Simulation summary

C16H14N2O5 (P-1, triclinic) by r2SCAN+rVV10 → C 2p electron count per atom (filled states) 2.7, band center ε_2p − E_VBM of occupied C states -5.35 eV, H 1s electron count per atom (filled states) 0.6, band center ε_1s − E_VBM of occupied H states -5.90 eV, O 2p electron count per atom (filled states) 4.4, band center ε_2p − E_VBM of occupied O states -4.70 eV
Ra2AuInO4 (P4/mmm, tetragonal) by r2SCAN → Au 5d electron count per atom (filled states) 9.4, band center ε_5d − E_VBM of occupied Au states -3.19 eV, In 5s electron count per atom (filled states) 0.5, band center ε_5s − E_VBM of occupied In states -5.49 eV, In 5p electron count per atom (filled states) 0.7, band center ε_5p − E_VBM of occupied In states -3.71 eV
Ca4Ir7As6 (Im-3m, cubic) by r2SCAN → Ir 5d electron count per atom (filled states) 8.1, mean energy of the filled iridium 5d states measured from the Fermi level -3.03 eV, As 4s electron count per atom (filled states) 1.7, mean energy of the filled arsenic 4s states measured from the Fermi level -12.22 eV, As 4p electron count per atom (filled states) 3.7, mean energy of the filled arsenic 4p states measured from the Fermi level -4.62 eV
Pd4CuInP (P4/mmm, tetragonal) by r2SCAN → In 5p electron count per atom (filled states) 2.2, mean energy of the filled indium 5p states measured from the Fermi level -4.03 eV, P 3p electron count per atom (filled states) 3.5, mean energy of the filled phosphorus 3p states measured from the Fermi level -5.50 eV
C16H11NO2 (P-1, triclinic) by r2SCAN+rVV10 → N 2p electron count per atom (filled states) 3.6, band center ε_2p − E_VBM of occupied N states -4.41 eV
La8Co3Ag2 (P2/m, monoclinic) by r2SCAN → Ag 4d electron count per atom (filled states) 9.7, mean energy of the filled silver 4d states measured from the Fermi level -5.21 eV
La3Ga3Ge (Imm2, orthorhombic) by r2SCAN → Ga 4p electron count per atom (filled states) 2.2, mean energy of the filled gallium 4p states measured from the Fermi level -1.99 eV, Ge 4s electron count per atom (filled states) 1.2, mean energy of the filled germanium 4s states measured from the Fermi level -8.71 eV, Ge 4p electron count per atom (filled states) 2.8, mean energy of the filled germanium 4p states measured from the Fermi level -2.69 eV
BaEuAu2 (Pmn21, orthorhombic) by r2SCAN → Au 5d electron count per atom (filled states) 9.7, mean energy of the filled gold 5d states measured from the Fermi level -4.71 eV